DFT results

CuPd(110) on Nb-ended Nb2AlC(0001) (211 MAX structure) by r2SCAN+rVV10 (remark: this method failed its lab check) => ideal work of separation 4.69 J m-2, min(W_sep, 2γ_metal) 3.90 J m-2, equilibrium contact angle 0 °
P42/mnm CoF2(100) on Pnma BaSi2O5(100) by r2SCAN+rVV10 => ideal work of separation 0.29 J m-2, shortest nearest-neighbor distance across the interface 2.67 Å, dipole-induced potential shift at the interface 0.40 eV
Pd(111)/rock salt-structured TaN(001) interface by r2SCAN+rVV10 (remark: this method failed its lab check) => equilibrium contact angle 14 °
Co(0001) [P6₃/mmc] on a SrCO₃(100) [Pnma] substrate by r2SCAN+rVV10 (remark: this method failed a lab check: work of separation) => ideal work of separation 0.83 J m-2
SrMg₂Sb₂(0001) [P3̄m1] with a GaN(110) [F4̄3m] overlayer by r2SCAN+rVV10 with HSE06 band edges => hole barrier from GaN into SrMg₂Sb₂ -1.67 eV, electron barrier from SrMg₂Sb₂ into GaN 0.03 eV
PrMg₂(111) [Fd3̄m] on a La₂GeI₂(0001) [R3̄m] substrate by r2SCAN+rVV10 => shortest nearest-neighbor distance across the interface 3.18 Å, dipole-induced potential shift at the interface -1.08 eV
amorphous Dy0.6Ga0.4O1.5 on 4H-SiC by r2SCAN with hybrid band edges (remark: a learned potential made the glass; 4f levels left out) => hole barrier from 4H-SiC into Dy₀.₆Ga₀.₄O₁.₅ 2.465 eV
B₆As(011̄2) [R3̄m] on a CoAsS(120) [Pca2₁] substrate by r2SCAN+rVV10 => ideal work of separation 1.73 J m-2, shortest nearest-neighbor distance across the interface 1.87 Å, dipole-induced potential shift at the interface 0.12 eV
Al₀.₇Zn₀.₃O₁.₃₅/4H-SiC stack by r2SCAN with hybrid band edges (remark: a learned potential made the glass; this method failed a lab check: barrier for electrons) => electron barrier from 4H-SiC into Al₀.₇Zn₀.₃O₁.₃₅ 0.044 eV
Cu(001)/ZrC(110) interface by r2SCAN+rVV10 => interface spacing 1.85 Å
P4/mmm SrNb4O6(001) on Fm-3m CoSi2(110) by r2SCAN+rVV10 => ideal work of separation 1.49 J m-2, shortest nearest-neighbor distance across the interface 3.02 Å, work function difference (SrNb₄O₆ minus CoSi₂) -2.98 eV
monolayer phosphorene on Ru(0001) by r2SCAN+rVV10 with HSE06 band edges (remark: the sheet didn't stay whole; this method failed a lab check: a barrier's change between two contacts, against spectra) => Schottky barrier Φ_n 0.574 eV, Schottky barrier Φ_p 0.943 eV
ZrO₂(111) [Fm3̄m] with a RbLaS₂(0001) [R3̄m] overlayer by r2SCAN+rVV10 with HSE06 band edges => hole barrier from RbLaS₂ into ZrO₂ 4.33 eV, electron barrier from ZrO₂ into RbLaS₂ 2.76 eV
YNiBi(100) [F4̄3m] on a SrTe(100) [Fm3̄m] substrate by r2SCAN+rVV10 => ideal work of separation 1.31 J m-2, shortest nearest-neighbor distance across the interface 2.79 Å, dipole-induced potential shift at the interface 1.14 eV
I4/mmm NbGa3(101) on Fm-3m BaSe(100) by r2SCAN+rVV10 => shortest nearest-neighbor distance across the interface 2.47 Å, dipole-induced potential shift at the interface 1.45 eV
Pmn21 Ag3PSe4(010) on Fm-3m SrF2(111) by r2SCAN+rVV10 => ideal work of separation 0.34 J m-2, shortest nearest-neighbor distance across the interface 2.57 Å, dipole-induced potential shift at the interface 0.44 eV
PrCd(110) [Pm3̄m] on a KLaO₂(101̄4) [R3̄m] substrate by r2SCAN+rVV10 (remark: this method failed a lab check: work of separation) => ideal work of separation 0.81 J m-2
LaSi in contact with Ge(110) by r2SCAN with HSE06 band edges => Schottky barrier Φ_n 0.59 eV, Schottky barrier Φ_p 0.06 eV
Hf₀.₇Mg₀.₃O₁.₇/4H-SiC stack by r2SCAN with hybrid band edges (remark: a learned potential made the glass) => hole barrier from 4H-SiC into Hf₀.₇Mg₀.₃O₁.₇ 2.07 eV
ZrO₂/largely disordered TlZr interface by r2SCAN (remark: a learned potential made the glass) => workfunction of the detached gate metal 3.524 eV, unrelaxed work of separation 2.989 J m-2
In0.0625Al0.8125Ga0.125N/Al0.9375Ga0.0625N on AlN(0001) by HSE06 with spin–orbit coupling => electron barrier from In₀.₀₆₂₅Al₀.₈₁₂₅Ga₀.₁₂₅N into Al₀.₉₃₇₅Ga₀.₀₆₂₅N 0.520 eV, calculated E_g(In₀.₀₆₂₅Al₀.₈₁₂₅Ga₀.₁₂₅N) 4.742 eV, calculated E_g(Al₀.₉₃₇₅Ga₀.₀₆₂₅N) 5.474 eV
CdSnP₂(110) [I4̄2d] with a CuI(110) [F4̄3m] overlayer by r2SCAN+rVV10 (remark: not checked against measurements) => hole barrier from CuI into CdSnP₂ 0.60 eV, electron barrier from CdSnP₂ into CuI 1.30 eV
CuBSe₂(101) [I4̄2d] with a SiC(110) [F4̄3m] overlayer by r2SCAN+rVV10 with HSE06 band edges => hole barrier from SiC into CuBSe₂ -1.30 eV, electron barrier from CuBSe₂ into SiC -1.42 eV
TiRu(100) [Pm3̄m] on an InSb(100) [F4̄3m] substrate by r2SCAN+rVV10 => shortest nearest-neighbor distance across the interface 2.64 Å, dipole-induced potential shift at the interface -0.32 eV